First-principles data

| compound | space group | system | method | result |
|---|---|---|---|---|
| Nb₂BN | Cmcm | - | DFT-r2SCAN | resistivity at 300 K of a square wire 8 nm wide in r2SCAN, with any correction for spin-orbit coupling 31.8 μΩ cm; Drude lifetime of the electrons at 300 K in r2SCAN, with any correction for spin-orbit coupling 8.8 fs; phonon-limited resistivity at 77 K by Ziman's formula in r2SCAN, with any correction for spin-orbit coupling 3.14 μΩ cm; plasma energy in r2SCAN, with any correction for spin-orbit coupling 4.78 eV; rise of the phonon-limited resistivity with temperature at 300 K in r2SCAN, with any correction for spin-orbit coupling 0.397 % per K; ratio of the highest to the lowest resistivity by direction in r2SCAN, with any correction for spin-orbit coupling 2.43 |
| ordered ScSe₀.₈S₀.₂ | R3̄m | spin-orbit: if heavy | DFT-r2SCAN | resistivity at 300 K of a square wire 8 nm wide in r2SCAN, with any correction for spin-orbit coupling 70.1 μΩ cm |
| PdBe₂ | Fddd | - | DFT-r2SCAN | resistivity at 300 K of a square wire 8 nm wide in r2SCAN, with any correction for spin-orbit coupling 18.1 μΩ cm; Drude lifetime of the electrons at 300 K in r2SCAN, with any correction for spin-orbit coupling 13.8 fs; phonon-limited resistivity at 77 K by Ziman's formula in r2SCAN, with any correction for spin-orbit coupling 1.14 μΩ cm; plasma energy in r2SCAN, with any correction for spin-orbit coupling 5.67 eV; rise of the phonon-limited resistivity with temperature at 300 K in r2SCAN, with any correction for spin-orbit coupling 0.433 % per K; ratio of the highest to the lowest resistivity by direction in r2SCAN, with any correction for spin-orbit coupling 2.21 |
| Ti₃ON₃ | I4̄3m | - | DFT-r2SCAN | resistivity at 300 K of a square wire 8 nm wide in r2SCAN, with any correction for spin-orbit coupling 181.3 μΩ cm; Drude lifetime of the electrons at 300 K in r2SCAN, with any correction for spin-orbit coupling 8.2 fs; phonon-limited resistivity at 77 K by Ziman's formula 11.60 μΩ cm; plasma energy in r2SCAN, with any correction for spin-orbit coupling 2.07 eV; rise of the phonon-limited resistivity with temperature at 300 K in r2SCAN, with any correction for spin-orbit coupling 0.451 % per K; ratio of the highest to the lowest resistivity by direction in r2SCAN, with any correction for spin-orbit coupling 1.00 |
| NaCl-type yttrium arsenide | - | - | DFT-r2SCAN | resistivity at 300 K of a square wire 8 nm wide in r2SCAN, with any correction for spin-orbit coupling 139.4 μΩ cm; Drude lifetime of the electrons at 300 K in r2SCAN, with any correction for spin-orbit coupling 43.1 fs; phonon-limited resistivity at 77 K by Ziman's formula in r2SCAN, with any correction for spin-orbit coupling 4.72 μΩ cm; plasma energy in r2SCAN 1.72 eV; rise of the phonon-limited resistivity with temperature at 300 K in r2SCAN, with any correction for spin-orbit coupling 0.372 % per K; ratio of the highest to the lowest resistivity by direction in r2SCAN, with any correction for spin-orbit coupling 1.00 |
| β-Nb2N | P-31m | - | DFT-r2SCAN | resistivity at 300 K of a square wire 8 nm wide in r2SCAN, with any correction for spin-orbit coupling 38.2 μΩ cm; Drude lifetime of the electrons at 300 K in r2SCAN, with any correction for spin-orbit coupling 9.9 fs; phonon-limited resistivity at 77 K by Ziman's formula in r2SCAN, with any correction for spin-orbit coupling 4.22 μΩ cm; plasma energy in r2SCAN, with any correction for spin-orbit coupling 3.89 eV; rise of the phonon-limited resistivity with temperature at 300 K in r2SCAN, with any correction for spin-orbit coupling 0.385 % per K; ratio of the highest to the lowest resistivity by direction 1.34 |
| Ti₅Ge₃ | P6₃/mcm | - | DFT-r2SCAN | resistivity at 300 K of a square wire 8 nm wide in r2SCAN, with any correction for spin-orbit coupling 45.0 μΩ cm; Drude lifetime of the electrons at 300 K 15.4 fs; phonon-limited resistivity at 77 K by Ziman's formula in r2SCAN, with any correction for spin-orbit coupling 6.81 μΩ cm; plasma energy in r2SCAN 2.38 eV; rise of the phonon-limited resistivity with temperature at 300 K in r2SCAN, with any correction for spin-orbit coupling 0.381 % per K; ratio of the highest to the lowest resistivity by direction in r2SCAN, with any correction for spin-orbit coupling 2.09 |
| MgGa | I4₁/a | - | DFT-r2SCAN | resistivity at 300 K of a square wire 8 nm wide in r2SCAN, with any correction for spin-orbit coupling 37.9 μΩ cm; Drude lifetime of the electrons at 300 K in r2SCAN, with any correction for spin-orbit coupling 8.3 fs; phonon-limited resistivity at 77 K by Ziman's formula in r2SCAN, with any correction for spin-orbit coupling 4.23 μΩ cm; plasma energy in r2SCAN, with any correction for spin-orbit coupling 5.04 eV; rise of the phonon-limited resistivity with temperature at 300 K in r2SCAN, with any correction for spin-orbit coupling 0.355 % per K; ratio of the highest to the lowest resistivity by direction 1.71 |
| InTi₃N₂ | P6₃/mmc | - | DFT-r2SCAN | resistivity at 300 K of a square wire 8 nm wide in r2SCAN, with any correction for spin-orbit coupling 95.7 μΩ cm; Drude lifetime of the electrons at 300 K 8.0 fs; phonon-limited resistivity at 77 K by Ziman's formula in r2SCAN, with any correction for spin-orbit coupling 5.57 μΩ cm; plasma energy in r2SCAN 2.82 eV; rise of the phonon-limited resistivity with temperature at 300 K in r2SCAN, with any correction for spin-orbit coupling 0.449 % per K; ratio of the highest to the lowest resistivity by direction in r2SCAN, with any correction for spin-orbit coupling 1.04 |
| ScTi2N2 | Immm | - | DFT-r2SCAN | resistivity at 300 K of a square wire 8 nm wide in r2SCAN, with any correction for spin-orbit coupling 35.7 μΩ cm; Drude lifetime of the electrons at 300 K 11.56 fs; phonon-limited resistivity at 77 K by Ziman's formula in r2SCAN, with any correction for spin-orbit coupling 1.37 μΩ cm; plasma energy in r2SCAN 3.98 eV; rise of the phonon-limited resistivity with temperature at 300 K in r2SCAN, with any correction for spin-orbit coupling 0.473 % per K; ratio of the highest to the lowest resistivity by direction in r2SCAN, with any correction for spin-orbit coupling 1.35 |
| Sr₂NiSi₃ | P6̄2m | - | DFT-r2SCAN | resistivity at 300 K of a square wire 8 nm wide in r2SCAN, with any correction for spin-orbit coupling 18.0 μΩ cm; Drude lifetime of the electrons at 300 K in r2SCAN, with any correction for spin-orbit coupling 13.7 fs; phonon-limited resistivity at 77 K by Ziman's formula in r2SCAN, with any correction for spin-orbit coupling 5.23 μΩ cm; plasma energy in r2SCAN, with any correction for spin-orbit coupling 3.16 eV; rise of the phonon-limited resistivity with temperature at 300 K in r2SCAN, with any correction for spin-orbit coupling 0.381 % per K; ratio of the highest to the lowest resistivity by direction 8.94 |
| Nb13Pd3 | Amm2 | - | DFT-r2SCAN | resistivity at 300 K of a square wire 8 nm wide in r2SCAN, with any correction for spin-orbit coupling 50.5 μΩ cm; Drude lifetime of the electrons at 300 K in r2SCAN, with any correction for spin-orbit coupling 7.2 fs; phonon-limited resistivity at 77 K by Ziman's formula in r2SCAN, with any correction for spin-orbit coupling 6.43 μΩ cm; plasma energy in r2SCAN, with any correction for spin-orbit coupling 4.05 eV; rise of the phonon-limited resistivity with temperature at 300 K in r2SCAN, with any correction for spin-orbit coupling 0.362 % per K; ratio of the highest to the lowest resistivity by direction 1.16 |
| monoclinic Nb₆C₅ | - | - | DFT-r2SCAN | resistivity at 300 K of a square wire 8 nm wide in r2SCAN, with any correction for spin-orbit coupling 44.2 μΩ cm; Drude lifetime of the electrons at 300 K in r2SCAN, with any correction for spin-orbit coupling 10.2 fs; phonon-limited resistivity at 77 K by Ziman's formula in r2SCAN, with any correction for spin-orbit coupling 2.87 μΩ cm; plasma energy in r2SCAN, with any correction for spin-orbit coupling 3.73 eV; rise of the phonon-limited resistivity with temperature at 300 K in r2SCAN, with any correction for spin-orbit coupling 0.455 % per K; ratio of the highest to the lowest resistivity by direction in r2SCAN, with any correction for spin-orbit coupling 1.52 |
| KCu₃As₂ | C2/m | - | DFT-r2SCAN | resistivity at 300 K of a square wire 8 nm wide in r2SCAN, with any correction for spin-orbit coupling 23.2 μΩ cm; Drude lifetime of the electrons at 300 K in r2SCAN, with any correction for spin-orbit coupling 9.8 fs; phonon-limited resistivity at 77 K by Ziman's formula 7.56 μΩ cm; plasma energy in r2SCAN, with any correction for spin-orbit coupling 3.67 eV; rise of the phonon-limited resistivity with temperature at 300 K in r2SCAN, with any correction for spin-orbit coupling 0.347 % per K; ratio of the highest to the lowest resistivity by direction in r2SCAN, with any correction for spin-orbit coupling 13.30 |
| Nb₃B₄ | Immm | - | DFT-r2SCAN | resistivity at 300 K of a square wire 8 nm wide in r2SCAN, with any correction for spin-orbit coupling 18.7 μΩ cm; Drude lifetime of the electrons at 300 K in r2SCAN, with any correction for spin-orbit coupling 14.7 fs; phonon-limited resistivity at 77 K by Ziman's formula in r2SCAN, with any correction for spin-orbit coupling 0.65 μΩ cm; plasma energy in r2SCAN, with any correction for spin-orbit coupling 5.83 eV; rise of the phonon-limited resistivity with temperature at 300 K in r2SCAN, with any correction for spin-orbit coupling 0.461 % per K; ratio of the highest to the lowest resistivity by direction in r2SCAN, with any correction for spin-orbit coupling 1.43 |
| V₄Si₂C | Pbam | - | DFT-r2SCAN | resistivity at 300 K of a square wire 8 nm wide in r2SCAN, with any correction for spin-orbit coupling 47.4 μΩ cm; Drude lifetime of the electrons at 300 K in r2SCAN, with any correction for spin-orbit coupling 12.1 fs; phonon-limited resistivity at 77 K by Ziman's formula in r2SCAN, with any correction for spin-orbit coupling 3.01 μΩ cm; plasma energy in r2SCAN, with any correction for spin-orbit coupling 3.05 eV; rise of the phonon-limited resistivity with temperature at 300 K 0.428 % per K; ratio of the highest to the lowest resistivity by direction in r2SCAN, with any correction for spin-orbit coupling 1.92 |
| La2Pd3Si | Pmm2 | - | DFT-r2SCAN | resistivity at 300 K of a square wire 8 nm wide in r2SCAN, with any correction for spin-orbit coupling 76.4 μΩ cm; Drude lifetime of the electrons at 300 K in r2SCAN, with any correction for spin-orbit coupling 6.5 fs; phonon-limited resistivity at 77 K by Ziman's formula in r2SCAN, with any correction for spin-orbit coupling 14.12 μΩ cm; plasma energy in r2SCAN 3.33 eV; rise of the phonon-limited resistivity with temperature at 300 K in r2SCAN, with any correction for spin-orbit coupling 0.346 % per K; ratio of the highest to the lowest resistivity by direction in r2SCAN, with any correction for spin-orbit coupling 1.49 |
| B27 titanium monosilicide | - | - | DFT-r2SCAN | resistivity at 300 K of a square wire 8 nm wide in r2SCAN, with any correction for spin-orbit coupling 55.3 μΩ cm; Drude lifetime of the electrons at 300 K in r2SCAN, with any correction for spin-orbit coupling 38.8 fs; phonon-limited resistivity at 77 K by Ziman's formula 1.56 μΩ cm; plasma energy in r2SCAN, with any correction for spin-orbit coupling 2.46 eV; rise of the phonon-limited resistivity with temperature at 300 K in r2SCAN, with any correction for spin-orbit coupling 0.421 % per K; ratio of the highest to the lowest resistivity by direction in r2SCAN, with any correction for spin-orbit coupling 1.05 |
| Zr₅N₂ | C2/c | - | DFT-r2SCAN | resistivity at 300 K of a square wire 8 nm wide in r2SCAN, with any correction for spin-orbit coupling 105.9 μΩ cm; Drude lifetime of the electrons at 300 K in r2SCAN, with any correction for spin-orbit coupling 10.6 fs; phonon-limited resistivity at 77 K by Ziman's formula in r2SCAN, with any correction for spin-orbit coupling 12.41 μΩ cm; plasma energy in r2SCAN, with any correction for spin-orbit coupling 2.18 eV; rise of the phonon-limited resistivity with temperature at 300 K in r2SCAN, with any correction for spin-orbit coupling 0.389 % per K; ratio of the highest to the lowest resistivity by direction 1.36 |
| ZrCuCd₂ | I4/mmm | - | DFT-r2SCAN | resistivity at 300 K of a square wire 8 nm wide in r2SCAN, with any correction for spin-orbit coupling 42.2 μΩ cm; Drude lifetime of the electrons at 300 K in r2SCAN, with any correction for spin-orbit coupling 12.8 fs; phonon-limited resistivity at 77 K by Ziman's formula in r2SCAN, with any correction for spin-orbit coupling 4.53 μΩ cm; plasma energy in r2SCAN, with any correction for spin-orbit coupling 4.01 eV; rise of the phonon-limited resistivity with temperature at 300 K 0.350 % per K; ratio of the highest to the lowest resistivity by direction in r2SCAN, with any correction for spin-orbit coupling 1.08 |
| Mn5Si3-type Zr₅Si₃ | P6₃/mcm | - | DFT-r2SCAN | resistivity at 300 K of a square wire 8 nm wide in r2SCAN, with any correction for spin-orbit coupling 33.7 μΩ cm; Drude lifetime of the electrons at 300 K in r2SCAN, with any correction for spin-orbit coupling 16.2 fs; phonon-limited resistivity at 77 K by Ziman's formula in r2SCAN, with any correction for spin-orbit coupling 5.11 μΩ cm; plasma energy in r2SCAN, with any correction for spin-orbit coupling 2.80 eV; rise of the phonon-limited resistivity with temperature at 300 K 0.375 % per K; ratio of the highest to the lowest resistivity by direction in r2SCAN, with any correction for spin-orbit coupling 2.04 |
| ruthenium trioxide (RuO₃) | P6₃22 | - | DFT-r2SCAN | resistivity at 300 K of a square wire 8 nm wide in r2SCAN, with any correction for spin-orbit coupling 37.7 μΩ cm; Drude lifetime of the electrons at 300 K in r2SCAN, with any correction for spin-orbit coupling 21.6 fs; phonon-limited resistivity at 77 K by Ziman's formula 1.75 μΩ cm; plasma energy in r2SCAN, with any correction for spin-orbit coupling 2.42 eV; rise of the phonon-limited resistivity with temperature at 300 K in r2SCAN, with any correction for spin-orbit coupling 0.515 % per K; ratio of the highest to the lowest resistivity by direction in r2SCAN, with any correction for spin-orbit coupling 2.50 |
| Sc₃ZrO | C2/m | spin-orbit: if heavy | DFT-r2SCAN | resistivity at 300 K of a square wire 8 nm wide in r2SCAN, with any correction for spin-orbit coupling 116.6 μΩ cm |
| La₅AsS₄ | I4/mmm | - | DFT-r2SCAN | resistivity at 300 K of a square wire 8 nm wide in r2SCAN, with any correction for spin-orbit coupling 36.5 μΩ cm; Drude lifetime of the electrons at 300 K in r2SCAN, with any correction for spin-orbit coupling 9.9 fs; phonon-limited resistivity at 77 K by Ziman's formula in r2SCAN, with any correction for spin-orbit coupling 3.93 μΩ cm; plasma energy in r2SCAN, with any correction for spin-orbit coupling 4.72 eV; rise of the phonon-limited resistivity with temperature at 300 K 0.356 % per K; ratio of the highest to the lowest resistivity by direction in r2SCAN, with any correction for spin-orbit coupling 1.11 |